At the CCSD(T)//ωB97X-D3(BJ) level, the gas-phase dissociation GaH3(NCMe) → GaH3 + MeCN (NCMe: acetonitrile) (remark: not checked against measurements) shows an energy required to break the bond at T = 0 K of 0.59 eV.

At the HSE06 on r²SCAN geometries level, an Ru atom inserted into amorphous Hf₂Si₂O₅N₂ (Fermi level at mid-gap) (remark: not checked against measurements; a learned potential made the glass) shows a most stable charge state of 1 e.

According to RPBE, Si dangling bond with two N and one O back bonds near the Si(001)/Si₄O₅N₂ interface (4.1 Å into the amorphous Si4O5N2 from interface 1, total charge 0, reaction: Si-F + H2O → Si-OH + HF) (remark: one path at one site in one model; an end point may not be fully relaxed; not checked against measurements) has a ΔE‡ (forward) of 1.68 eV.

According to RPBE//rev-vdW-DF2, the reaction HCl* → Cl* + H* on Rh(111) precovered with 6.0 I per nm² (1.01 nm² cell) (remark: it binds differently on the clean surface; the clean surface's value is doubtful) has a ΔΔE_TS (covered − clean, each vs. gas phase) of 0.29 eV.

At the harmonic transition-state theory on optB88-vdW//rev-vdW-DF2 level, the reaction Al(CH2CHCH2)(N(CH3)2)2* → Al(N(CH3)2)2* + CH2CHCH2* on Al/Co-terminated CoAl(110) (remark: the same calculation in rev-vdW-DF2 missed its lab check on barriers) shows a log10(k_rev/s⁻¹) at 300 °C, per site at unit coverages of 6.1 and a log10 of the reactive sticking coefficient at 300 °C of 0.0.

According to transition-state theory on optB88-vdW//r²SCAN+rVV10, the reaction HfCp2Me2 → C12H15Hf* + H* (by C-H scission, with the H going to the surface's N; HfCp2Me2 = bis(cyclopentadienyl)dimethylhafnium) on bare TiN(100) (1.16 nm² cell, gas at 10 Pa) (remark: r2SCAN+rVV10 missed its lab check on sticking probabilities; the product can fall back, so it assumes a further step that takes 1 s; with estimated vibrations) has a log10 of the site-normalised net rate (s⁻¹) at 150 °C, parallel reactions not considered of -12.1, a log10 of the site-normalised net rate (s⁻¹) at 250 °C, parallel reactions not considered of -12.3, a log10 of the site-normalised net rate (s⁻¹) at 350 °C, parallel reactions not considered of -12.4 and a log10 of the site-normalised net rate (s⁻¹) at 450 °C, parallel reactions not considered of -12.5.

According to r²SCAN-D4//ωB97X-D3(BJ), the gas-phase dissociative electron attachment e⁻ + TeCl(NEtMe) → Te(NEtMe) + Cl⁻ (remark: not checked against measurements) has a thermodynamic threshold (T = 0 K) of -0.84 eV.

According to ωB97M-V/SMD//B3LYP-D4 with 12 explicit outer waters plus a DLPNO-CCSD(T) correction found without them, the aqueous equilibrium [TaO(OH)3(H2O)2] + C6H6O2 ⇌ [Ta(C6H4O2)(OH)3(H2O)] + 2 H2O (ligand, in any protonation state: catecholate) (remark: not checked against measurements, and ωB97M-V/SMD's mean absolute error on binding constants is 1.8 log units) has a log Keq at 25 °C of 2.4.

At the LDA on r²SCAN+rVV10 geometries level, a freestanding (001)-oriented film of GeO₂ in the α-PbO₂ structure (Pbcn, 4 cation layers thick) (indexed on a 4.3 × 5.3 × 4.8 Å cell, bare) (remark: not checked against measurements; it may have no barrier to the lower form; only metastable) shows an E_surf (mean of both faces) of 1.88 J/m^2, an energy with the rutile-structured bulk (P42/mnm) taken as zero of 763.7 meV per cation and a magnitude of the vacuum-level step across the film of 0.00 eV.

According to r2SCAN, an O atom (bonded to 4 In; 3.39 Å from the defect) (the lower in coupling of 2 such) at an O vacancy (charge 0; the missing O was bonded to 3 In; nearest metals In at 1.7 Å, In at 2.1 Å, In at 2.1 Å, In at 3.1 Å and In at 3.6 Å) in amorphous phase of In-Ga-Zn-O with 10:1:1 cation stoichiometry (remark: such values missed their lab check; a learned potential made the glass) has a ¹⁷O QCC (C_Q) of -2.66 MHz and a η (EFG) of 0.23.

According to ωB97M-V//ωB97X-D3(BJ), the gas-phase dissociation SbCl2(SMe) → SbCl(SMe) + Cl (remark: not checked against measurements) has an energy required to break the bond at T = 0 K of 3.38 eV.

At the r2SCAN level, an In atom (bonded to 6 O; 3.60 Å from the defect) at an O vacancy (charge +2; the missing O was bonded to 3 In; nearest metals In at 2.0 Å, In at 2.3 Å, In at 2.7 Å, In at 3.2 Å and In at 3.3 Å) in amorphous indium-zinc oxide (5:1 In:Zn) (remark: not checked against measurements; a learned potential made the glass; without the cell's charged background, about 0.2 eV higher per unit of positive charge; with the core hole its sign may differ) shows an In 1s XPS binding energy shift (initial-state approximation) referenced to the mean of all In sites in the defect-free film of -0.06 eV and an initial-state ΔBE(In 1s) vs. the same atom without the defect of 0.17 eV.